First-principles data

With r²SCAN+rVV10, we obtain for Ba₂BiTaO₆ (R-3) a density ρ of 8.09 g/cm3 and a crystal binding energy relative to isolated atoms of 6.08 eV atom⁻¹.

With r²SCAN+rVV10, we obtain for Eu8Cl15F (Pm) an E_form of -2.91 eV atom⁻¹.